DFT results

Q: What does r2SCAN meta-GGA give for the (001) facet of CrZrB (space group P4/nmm) (20.1 Å film)?
A: The N(E) within ~0.2 eV of EF is 0.549 states/eV per atom.